Computed values

compound  symmetry  system  functional  remark  transverse ordinary magnetoresistance Δρ/ρ0 (three-axis mean, B × mean free path = 100 T·nm) [%]  transverse ordinary magnetoresistance Δρ/ρ0 (three-axis mean, B × mean free path = 1000 T·nm) [%]  orbital Δρ∥/ρ0 averaged over three axes at Bℓ = 100 T·nm [%]  orbital Δρ∥/ρ0 averaged over three axes at Bℓ = 1000 T·nm [%]
La₃HfSb₅  P6₃/mcm  after r2SCAN structural relaxation  HSE06 + Boltzmann transport with a constant mean free path  not checked against measurements; without dispersion, so weakly bound layers or chains may lie too far apart  1.7  27  1.1  11
BaTl₂  P6₃/mmc  after r2SCAN structural relaxation  PBEsol + Boltzmann transport with a constant mean free path  not checked against measurements  7.6  180  2.5  27
orthorhombic OsB₂  -  r2SCAN-optimized geometry with lattice parameters a < c < b  r2SCAN + Boltzmann transport with a constant mean free path  not checked against measurements  0.63  24  0.17  6.2
TiNiSi-type LaPdSn  -  r²SCAN geometry, b < a < c setting  HSE06 + Boltzmann transport with a constant mean free path  not checked against measurements  2.8  58  1.4  25
AlB2-type YB₂  -  after r2SCAN structural relaxation  r2SCAN+SOC + Boltzmann transport with a constant mean free path  not checked against measurements  0.31  19  0.095  6.3
inverse perovskite Sc₃AlC  -  after r2SCAN structural relaxation  HSE06 + Boltzmann transport with a constant mean free path  not checked against measurements; its Fermi surface is small, so slight doping could change this greatly  4.4  170  0.96  9.2
CaZn₁₁  I4₁/amd  after r2SCAN structural relaxation  r2SCAN + Boltzmann transport with a constant mean free path  not checked against measurements  3.3  58  1.7  18
CaGaN  P4/nmm  after r2SCAN structural relaxation  r2SCAN + Boltzmann transport with a constant mean free path  not checked against measurements  0.44  23  0.12  3.4
LuCuSn  P6₃/mmc  after r2SCAN structural relaxation  r2SCAN + Boltzmann transport with a constant mean free path  not checked against measurements  1.2  43  0.32  6.9
BaAuSn₃  I4mm  after r2SCAN structural relaxation  PBEsol + Boltzmann transport with a constant mean free path  not checked against measurements  1.9  30  0.68  5.9
tetragonal YSi₂  -  after r2SCAN structural relaxation  r2SCAN + Boltzmann transport with a constant mean free path  not checked against measurements  2.1  66  1.4  28
YCd₃  Cmcm  r2SCAN cell and atomic positions, with b > a > c  r2SCAN+SOC + Boltzmann transport with a constant mean free path  not checked against measurements  2.0  56  0.79  16
Rh₂MoO₆  P4₂/mnm  after r2SCAN structural relaxation  LAK + Boltzmann transport with a constant mean free path  not checked against measurements; it has a gap, or nearly one, in some functional, so may be no metal  0.92  61  0.088  3.0
ZrBi  Cmcm  r2SCAN structure, axes a < b < c  PBEsol + Boltzmann transport with a constant mean free path  not checked against measurements  1.4  35  0.48  9.0
LaMgRh  Pnma  r²SCAN geometry, b < a < c setting  r2SCAN + Boltzmann transport with a constant mean free path  not checked against measurements  4.0  61  1.7  26
Nb₄N₅  I4/m  after r2SCAN structural relaxation  r2SCAN + Boltzmann transport with a constant mean free path  not checked against measurements  0.80  28  0.17  4.8